Computed values

rev-vdW-DF2 on r2SCAN+rVV10 geometries gives the reaction Si-C + HF → Si-F + H-C of one molecule with one Si-C bond in a-SiC:H with 42 at.% H (modeled as Si40C44H60) (at one 1.9 Å bond picked for a low transition state, with the attacked Si bonded to 4 C, and the leaving C to 4 Si at angles of 84°, 104° and 136° to the bond) (remark: not checked against measurements; the glass is a bond-switching model) an E(pre-reaction complex) − E(empty glass) − E(free molecule) of -0.43 eV.
PBE0-D3(BJ) on r2SCAN+rVV10 geometries predicts that the reaction Si-CH3 + HBr → Si-Br + CH4 of one molecule with one Si-CH3 bond in hydrogenated amorphous SiCN with 39 atomic percent hydrogen (simulated as Si36N22C28H54) (at one 1.88 Å bond picked for a low transition state, with the attacked Si bonded to 1 N and 3 C, and the leaving C to 3 H and 1 Si at angles of 106°, 112° and 116° to the bond) (remark: not checked against measurements; the glass is a bond-switching model) has an E(pre-reaction complex) − E(empty glass) − E(free molecule) of -0.02 eV.
rev-vdW-DF2 on r2SCAN+rVV10 geometries gives the reaction Si-O + H2O → Si-OH + H-O of one molecule with one Si-O bond in amorphous SiO2 of low density (at one 1.61 Å bond picked as typical, with the attacked Si bonded to 4 O, and the leaving O to 2 Si at an angle of 146° to the bond) (remark: not checked against measurements; the glass is a bond-switching model) an E(pre-reaction complex) − E(empty glass) − E(free molecule) of -0.37 eV.
r2SCAN on r2SCAN+rVV10 geometries predicts that the reaction Si-CH3 + H2 → Si-H + CH4 of one molecule with one Si-CH3 bond in organosilicate glass (SiCOH) with one methyl group to each Si (modelled as Si22C22O33H66) (at one 1.84 Å bond picked as typical, with the attacked Si bonded to 3 O and 1 C, and the leaving C to 3 H and 1 Si at angles of 111°, 111° and 111° to the bond) (remark: not checked against measurements; the glass is a bond-switching model) has an E(pre-reaction complex) − E(empty glass) − E(free molecule) of -0.03 eV.
r2SCAN on r2SCAN+rVV10 geometries predicts that the reaction Si-C + H2 → Si-H + H-C of one molecule with one Si-C bond in Si28B24N54C8H10 model of amorphous SiBCN with 8 at.% hydrogen (at one 1.9 Å bond picked as typical, with the attacked Si bonded to 3 N and 1 C, and the leaving C to 2 B and 2 Si at angles of 99°, 107° and 119° to the bond) (remark: not checked against measurements; the glass is a bond-switching model; this glass's gap and easiest reactions may be those of defects) has an E(pre-reaction complex) − E(empty glass) − E(free molecule) of -0.08 eV.
rev-vdW-DF2 on r2SCAN+rVV10 geometries predicts that the reaction Si-H + CH3OH → Si-OCH3 + H2 of one molecule with one Si-H bond in amorphous SiN:H containing 20 at.% hydrogen (modeled as Si44N62H26) (at one 1.48 Å bond picked for a low transition state, with the attacked Si bonded to 1 H and 3 N, and the leaving H to 1 Si) (remark: not checked against measurements; the glass is a bond-switching model) has an E(pre-reaction complex) − E(empty glass) − E(free molecule) of -0.85 eV.
PBE0-D3(BJ) on r2SCAN+rVV10 geometries gives the reaction Si-CH3 + H2O → Si-OH + CH4 of one molecule with one Si-CH3 bond in porous organosilicate glass (SiCOH) with a CH3:Si ratio of 2:3 (Si27C18O45H54 model) (at one 1.83 Å bond picked for a low transition state, with the attacked Si bonded to 3 O and 1 C, and the leaving C to 3 H and 1 Si at angles of 110°, 110° and 112° to the bond) (remark: not checked against measurements; the glass is a bond-switching model) an E(pre-reaction complex) − E(empty glass) − E(free molecule) of -0.33 eV.
rev-vdW-DF2 on r2SCAN+rVV10 geometries predicts that the reaction Si-H + NH3 → Si-NH2 + H2 of one molecule with one Si-H bond in hydrogenated amorphous SiCN with 21 atomic percent hydrogen (simulated as Si46N32C26H28) (at one 1.49 Å bond picked for a low product, with the attacked Si bonded to 1 H, 2 N and 1 C, and the leaving H to 1 Si) (remark: not checked against measurements; the glass is a bond-switching model; this glass's gap and easiest reactions may be those of defects) has an E(pre-reaction complex) − E(empty glass) − E(free molecule) of -0.34 eV.